Within HSE06 on r²SCAN geometries, an In atom (bonded to 5 O at 2.05 to 2.32 Å) in InGaZnO4 in the amorphous phase (defect-free, melt-quenched sample 4) (remark: such values missed their lab check, which had only other elements; a learned potential made the glass) is found to have a C_Q(¹¹⁵In) of 408 MHz. Within HSE06 on r²SCAN geometries, an In atom (bonded to 5 O at 2.05 to 2.32 Å) in amorphous In-Ga-Zn-O (In:Ga:Zn = 2:2:1) (defect-free, melt-quenched sample 4) (remark: such values missed their lab check, which had only other elements; a learned potential made the glass) is found to have a C_Q(¹¹⁵In) of -298 MHz.